First-principles data

At the WC level, BeCdSnSiP4 (space group I-4) shows a theoretical minimum direct band gap of 1.358 eV.

At the r2SCAN meta-GGA level, monoclinic Au2CdSiSeTe3 (space group Cm, No. 8) shows a theoretical minimum direct band gap of 0.360 eV.

According to HSE06 hybrid DFT, orthorhombic magnesium zinc telluride MgZnTe2 (space group Pmn2_1, No. 31) has a theoretical minimum direct band gap of 2.651 eV.

According to optB86b-vdW, InAlPAs (space group R3m) (at 2 GPa) has a theoretical minimum direct band gap of 1.264 eV.

At the RS-DDH level, cubic yttrium scandium fluoride YScF6 (space group Fm-3m, No. 225) (in the unit cell of YGaF6) shows a theoretical minimum direct band gap of 12.59 eV.

According to MN15, monoclinic InGaSSe (space group Cm, No. 8) has a theoretical minimum direct band gap of 3.667 eV.

According to rVV10, rhombohedral HfSH2 (space group R-3m, No. 166) has a theoretical minimum direct band gap of 1.205 eV.

At the GW (G0W0@HSE06) level, orthorhombic aluminum bismuth oxide AlBiO4 (space group Cmcm, No. 63) shows a theoretical minimum direct band gap of 2.513 eV.

At the DFT-LDA level, Cs6OTe2 (space group P-3m1) shows a theoretical minimum direct band gap of 1.535 eV.

At the GW (G0W0@HSE06) level, cubic Mg2GeO4 (magnesium orthogermanate) (space group Fd-3m, No. 227) (under uniaxial strain of -3% in the [001] direction) shows a theoretical minimum direct band gap of 6.773 eV. In experiments on Mg2GeO4 (spinel, Fd-3m), the optical gap is 5.1 eV (film, spectroscopic ellipsometry).

According to AM05, KLi2AsBr6 (space group R-3) has a theoretical minimum direct band gap of 3.263 eV.

According to GW (G0W0@PBEsol), monoclinic silver aluminum gallium oxide Ag3AlGa2O6 (space group C2/m, No. 12) has a theoretical minimum direct band gap of 2.259 eV.

According to DFT (PBEsol), rhombohedral indium gallium oxide In3GaO6 (space group R3, No. 146) has a theoretical minimum direct band gap of 1.446 eV.

At the HSE06 hybrid DFT level, orthorhombic CoPSe (cobalt phosphoselenide) (space group Pmn2_1, No. 31) (remark: doubtful) shows a theoretical minimum direct band gap of 1.821 eV.

At the HLE16 level, K2PtSe2 (space group Immm) (+2.25% shear strain between [100] and [010]) shows a theoretical minimum direct band gap of 1.702 eV.

At the TASK level, trigonal ZrHf2SSe5 (space group P3m1, No. 156) (pressure: 1 GPa) shows a theoretical minimum direct band gap of 1.642 eV.

At the HSE06 hybrid DFT level, rhombohedral CdS (cadmium monosulfide) (space group R3m, No. 160) shows a theoretical minimum direct band gap of 2.179 eV. Experimentally, CdS (P63mc) has a band gap of 2.42 eV (bulk).

At the DFT (PBEsol) level, cubic CuBC4N4 (copper(I) tetracyanoborate) (space group P-43m, No. 215) (+1.2% (111) biaxial strain) shows a theoretical minimum direct band gap of 3.415 eV.

At the HSE06 hybrid DFT level, tetragonal cesium copper gold iodide Cs2CuAuI6 (space group I4/mmm, No. 139) shows a theoretical minimum direct band gap of 1.576 eV.

At the HSE06 hybrid DFT level, monoclinic magnesium zinc oxide Mg3ZnO4 (space group C2/m, No. 12) (-1.5% (100) biaxial strain) shows a theoretical minimum direct band gap of 5.769 eV.

According to DFT (PBEsol), cubic cesium cadmium tin chloride Cs2CdSnCl6 (space group Fm-3m, No. 225) has a theoretical minimum direct band gap of 2.448 eV.

At the rMGGAC level, tetragonal BeAl2SiAs4 (space group I-42m, No. 121) shows a theoretical minimum direct band gap of 1.934 eV.

At the B3LYP level, rhombohedral indium tungsten oxide In6WO12 (space group R-3, No. 148) ((0001) in-plane biaxial strain of +3%, no out-of-plane cell relaxation) shows a theoretical minimum direct band gap of 3.642 eV.

At the r²SCAN+D3(BJ)-ATM level, Cs2GeF2Cl4 (space group I4/mmm) (+3% biaxial strain in the (001) plane, other dimensions held) shows a theoretical minimum direct band gap of 3.782 eV.